Calculated properties

## amorphous Ge28Sb17Se55
r2SCAN with HSE06's shift results
remark: a learned potential made the glass; this method failed a lab check: Tauc gap, between like materials
theoretical Tauc gap: 1.10 eV

## amorphous As33Sb21Ga16Se30
r2SCAN with HSE06's shift results
remark: a learned potential made the glass; this method failed a lab check: Tauc gap, between like materials
theoretical Tauc gap: 0.680 eV

## amorphous Si0.55B0.26Al0.19O1.775
r2SCAN with HSE06's shift results
remark: a learned potential made the glass
theoretical Tauc gap: 7.28 eV
refractive index at 633 nm: 1.473

## amorphous Ta42Hf39Al19 oxide
r2SCAN with HSE06's shift results
remark: a learned potential made the glass
theoretical Tauc gap: 4.93 eV
refractive index at 633 nm: 2.029

## amorphous Al51Zr34Ti15 oxide
r2SCAN with HSE06's shift results
remark: a learned potential made the glass
theoretical Tauc gap: 4.48 eV
refractive index at 633 nm: 1.979

## amorphous B0.49Al0.26Si0.25O1.625
r2SCAN with HSE06's shift results
remark: a learned potential made the glass
theoretical Tauc gap: 7.19 eV
refractive index at 633 nm: 1.513

## amorphous Si0.66Ca0.34OxNy (N/(N+O) = 0.26)
r2SCAN with HSE06's shift results
remark: a learned potential made the glass
theoretical Tauc gap: 5.57 eV
refractive index at 633 nm: 1.726

## amorphous Si0.73Al0.27OxNy (N/(N+O) = 0.62)
r2SCAN with HSE06's shift results
remark: a learned potential made the glass
theoretical Tauc gap: 4.71 eV
refractive index at 633 nm: 1.852

## amorphous Si0.73Al0.22Mg0.05O1.84
r2SCAN with HSE06's shift results
remark: a learned potential made the glass
theoretical Tauc gap: 6.89 eV
refractive index at 633 nm: 1.502

## amorphous Si0.72Na0.12Mg0.08P0.08O1.78
r2SCAN with HSE06's shift results
remark: a learned potential made the glass
theoretical Tauc gap: 6.91 eV
refractive index at 633 nm: 1.487

## amorphous Hf64Al31Ti5 oxide
r2SCAN with HSE06's shift results
remark: a learned potential made the glass
theoretical Tauc gap: 4.63 eV
refractive index at 633 nm: 2.003

## amorphous Si0.82Ge0.12Al0.06O1.97
r2SCAN with HSE06's shift results
remark: a learned potential made the glass
theoretical Tauc gap: 6.68 eV
refractive index at 633 nm: 1.482

## amorphous Hf0.48Y0.2Al0.17La0.15OxNy (N/(N+O) = 0.5)
r2SCAN with HSE06's shift results
remark: a learned potential made the glass
theoretical Tauc gap: 3.28 eV
refractive index at 633 nm: 2.339

## amorphous Hf0.54Al0.28Si0.18O1.86
r2SCAN with HSE06's shift results
remark: a learned potential made the glass
theoretical Tauc gap: 5.80 eV
refractive index at 633 nm: 1.848

## amorphous Sb31Se57Si6Te6
r2SCAN with HSE06's shift results
remark: a learned potential made the glass; this method failed a lab check: Tauc gap, between like materials
theoretical Tauc gap: 1.45 eV

## amorphous Ge31Sb33Te36
r2SCAN with HSE06's shift results
remark: a learned potential made the glass; this method failed a lab check: Tauc gap, between like materials
theoretical Tauc gap: 0.329 eV

## amorphous Si0.8P0.14Al0.06O2.04
r2SCAN with HSE06's shift results
remark: a learned potential made the glass
theoretical Tauc gap: 7.51 eV
refractive index at 633 nm: 1.476

## amorphous Si0.7Zn0.24Al0.06O1.73
r2SCAN with HSE06's shift results
remark: a learned potential made the glass
theoretical Tauc gap: 4.95 eV
refractive index at 633 nm: 1.532

## amorphous Ge25Sb10Se65
r2SCAN with HSE06's shift results
remark: a learned potential made the glass; this method failed a lab check: Tauc gap, between like materials
theoretical Tauc gap: 1.77 eV

## amorphous Al0.37Sc0.34Hf0.29O1.645
r2SCAN with HSE06's shift results
remark: a learned potential made the glass
theoretical Tauc gap: 5.67 eV
refractive index at 633 nm: 1.958

## amorphous In39Si26Sn26Ga9 oxide
r2SCAN with HSE06's shift results
remark: a learned potential made the glass
theoretical Tauc gap: 2.84 eV
refractive index at 633 nm: 1.921

## amorphous Zr0.89Ta0.11O2.055
r2SCAN with HSE06's shift results
remark: a learned potential made the glass
theoretical Tauc gap: 5.00 eV
refractive index at 633 nm: 2.193

## amorphous Si0.84Mg0.1P0.06O1.93
r2SCAN with HSE06's shift results
remark: a learned potential made the glass
theoretical Tauc gap: 7.13 eV
refractive index at 633 nm: 1.479

## amorphous Al75Hf10Zr10Si5 oxide
r2SCAN with HSE06's shift results
remark: a learned potential made the glass
theoretical Tauc gap: 5.76 eV
refractive index at 633 nm: 1.771

## amorphous Ge31S36Sb33
r2SCAN with HSE06's shift results
remark: a learned potential made the glass; this method failed a lab check: Tauc gap, between like materials
theoretical Tauc gap: 0.573 eV

## amorphous Ta0.54Ti0.46O2.27
r2SCAN with HSE06's shift results
remark: a learned potential made the glass
theoretical Tauc gap: 4.25 eV
refractive index at 633 nm: 2.241

## amorphous Ge15Sb9Se48Si28
r2SCAN with HSE06's shift results
remark: a learned potential made the glass; this method failed a lab check: Tauc gap, between like materials
theoretical Tauc gap: 1.39 eV

## amorphous As49Te40Se11
r2SCAN with HSE06's shift results
remark: a learned potential made the glass; this method failed a lab check: Tauc gap, between like materials
theoretical Tauc gap: 0.714 eV

## amorphous Ge41As28S31
r2SCAN with HSE06's shift results
remark: a learned potential made the glass; this method failed a lab check: Tauc gap, between like materials
theoretical Tauc gap: 0.764 eV

## amorphous Ge25Se48Te27
r2SCAN with HSE06's shift results
remark: a learned potential made the glass; this method failed a lab check: Tauc gap, between like materials
theoretical Tauc gap: 1.22 eV

## amorphous Ge18S11Te71
r2SCAN with HSE06's shift results
remark: a learned potential made the glass; this method failed a lab check: Tauc gap, between like materials
theoretical Tauc gap: 0.670 eV

## amorphous B0.53Mg0.47OxNy (N/(N+O) = 0.32)
r2SCAN with HSE06's shift results
remark: a learned potential made the glass
theoretical Tauc gap: 5.29 eV
refractive index at 633 nm: 1.701